First-principles data

Ge_Al substitutional at a three-N-backed Al dangling-bond site near a Si3N4/polar-face Al0.25Ga0.75N interface, 0.7 Å inside Al0.25Ga0.75N from interface 1, where its (0001) metal face meets Si3N4 | HISS (remark: one site in one model; shallow levels aren't counted; the defect moves or rebonds away from this site) | stable charge with the Fermi level at the VBM of Al0.25Ga0.75N 2 e | stable charge with the Fermi level at the CBM of Al0.25Ga0.75N 0.00 e